First-principles data

We ran PET-OMat-S (machine-learned potential) on a t-hafnium oxide(1 0 0) slab (t_film = 5.4 Å) and found that its surface formation energy is 1.76 J/m2. When the (010) surface of IrCu5Al4 (C2/m) (4.0 Å film) is calculated with GGA-PBE (remark: doubtful: it includes the strain energy of another functional's geometry), the surface formation energy is 1.34 J/m2. When a B2NP(11-20) slab (R3m, #160) (t_film = 8.7 Å) is calculated with GGA-PBE (remark: doubtful: it includes the strain energy of another functional's geometry), the surface formation energy is 0.43 J/m2. When a TaAl(1 1 0) slab (P4/mmm, #123) (t_film = 11.9 Å) is calculated with SevenNet-l3i5 (machine-learned potential), the surface formation energy is 2.00 J/m2. When an In2NAs(11-20) slab (R3m, #160) (t_film = 3.9 Å) is calculated with PW91, the surface formation energy is 0.31 J/m2. When a Ca4Sb2Se(11-20) slab (P-6m2, #187) (t_film = 5.0 Å) is calculated with GGA-PBEsol, the surface formation energy is 0.51 J/m2. We ran LDA on a W2Mo(1 1 0) slab (Cmme, #67) (t_film = 3.8 Å) and found that its surface formation energy is 3.63 J/m2. When the (1 1 1) surface plane of ceria (CeO2) (t_film = 6.3 Å) is calculated with PBE+D3(BJ), the surface formation energy is 1.00 J/m2. Experiment gives CeO2 (Fm-3m) a mean surface energy of 0.86 J/m² (surface enthalpy, hydrated surface, averaged over facets, calorimetry on nanoparticles). When a Ge3C(11-20) slab (P3m1, #156) (t_film = 5.4 Å) is calculated with revPBE+D3(BJ) (remark: doubtful: it includes the strain energy of another functional's geometry), the surface formation energy is 0.79 J/m2. When a TiMoN2(10-10) slab (P-3m1, #164) (t_film = 7.3 Å) is calculated with GGA-PBE (remark: doubtful: it includes the strain energy of another functional's geometry), the surface formation energy is 2.16 J/m2. When a FeSnAs(1 0 0) slab (Pmn2_1, #31) (t_film = 7.5 Å) is calculated with GGA-PBEsol (remark: doubtful), the surface formation energy is 1.25 J/m2. When the (0 1 0) surface plane of LaYO3 (lanthanum yttrium oxide) (P2_1/m, #11) (t_film = 3.8 Å) is calculated with GGA-PBE, the surface formation energy is 0.86 J/m2. When a TiTaAlC(10-10) slab (P-3m1, #164) (t_film = 5.3 Å) is calculated with PET-OMat-S (machine-learned potential), the surface formation energy is 2.50 J/m2. We ran GGA-PBE on the (10-11) surface of SrCd2As2 (P-3m1) (6.8 Å film) (remark: doubtful: it includes the strain energy of another functional's geometry) and found that its surface formation energy is 0.35 J/m2. We ran r²SCAN on the (111) surface of PdSe2 (Pa-3) (10.9 Å film) (remark: doubtful: it includes the strain energy of another functional's geometry) and found that its surface formation energy is 0.72 J/m2. We ran PET-OMat-S (machine-learned potential) on an AuCu3Sn4(0 1 0) slab (C2/m, #12) (t_film = 4.2 Å) and found that its surface formation energy is 0.70 J/m2.